Simulation summary

* BaMg₃In₃ (No. 59): DFT-r2SCAN volume per atom 27.4 Å^3/atom
* Sr₄N₂ICl (No. 166): r²SCAN+rVV10 volume per atom 24.6 Å^3/atom